{"formula": "HfRe2", "sg": "P63/mmc", "xc": "DFT (r2SCAN)", "density ρ [g cm⁻³]": 17.83, "decomposition energy (negative if stable) [meV/atom]": -127, "cohesive energy [eV atom⁻¹]": 7.59, "density of states at the Fermi level [per eV per atom]": 0.67}
{"formula": "wittichenite BiCu3S3", "xc": "DFT (r2SCAN)", "density ρ [g cm⁻³]": 6.12, "decomposition energy (negative if stable) [meV/atom]": 12, "cohesive energy [eV atom⁻¹]": 3.55, "experimental value": "density 6.19 g/cm³ (wittichenite, calculated from X-ray cell)"}
{"formula": "Mg3Ni3Al2", "sg": "P4/mmm, No. 123", "xc": "DFT (r2SCAN)", "density ρ [g cm⁻³]": 4.27, "decomposition energy (negative if stable) [meV/atom]": 33, "cohesive energy [eV atom⁻¹]": 3.66, "density of states at the Fermi level [per eV per atom]": 0.39}
{"formula": "cubic BaSnO3", "xc": "DFT (r2SCAN)", "density ρ [g cm⁻³]": 7.16, "decomposition energy (negative if stable) [meV/atom]": -36, "cohesive energy [eV atom⁻¹]": 5.23, "experimental value": "density 7.24 g/cm³"}